TASK gives Zn₆Te₅S [Cm] (+2% biaxial strain parallel to (001), zero out-of-plane strain) a theoretical smallest direct gap of 1.655 eV.
r2SCAN gives Pt5Au [P4/mmm] (+1.2% biaxial strain in the (001) plane) a lowest optical phonon at the zone centre (negative if imaginary) of 44.45 cm⁻¹.
r2SCAN gives Cd₄PbS₅ [I4/mmm] a formation energy of -0.70 eV/atom.
r2SCAN gives ordered Ti₀.₇₅Zr₀.₂₅ [Pmm2] a volume of 18.9 Å³/atom.
PBEsol gives ZnAl2Te4 [I-4] a volume of 30.0 Å³/atom.
N12 gives Sc₂HfZnN [P4/mmm] a volume of 16.3 Å³/atom.
r²SCAN+SOC predicts that MoMgZn₂ [P4/mmm] (in the MoAgZn₂ lattice) has a density of states within about 0.2 eV of the Fermi level of 0.455 states/eV per atom and a mean Fermi velocity of 5.764 10⁵ m/s.
HISS gives ordered In₀.₇₅Al₀.₂₅P₀.₅Sb₀.₅ [P3m1] a lowest optical phonon at the zone centre (negative if imaginary) of 31.93 cm⁻¹.
HSE06 gives Cu6Ge2S [P-62m] (on the lattice of Pd6Ge2S) a density of states within about 0.2 eV of the Fermi level of 0.273 states/eV per atom.
AFQMC gives PNS [P3₂] a cohesive energy of 3.867 eV/atom.
TPSS gives beta-SrCN2 [R-3m] (at 4 GPa) a mean electron effective mass of 0.58 m_e.
HSEsol gives Ga₂AlN₂P [P3m1] ((11-20) biaxial strain, ε = +1%) a density of states within about 0.2 eV of the Fermi level of 0.046 states/eV per atom.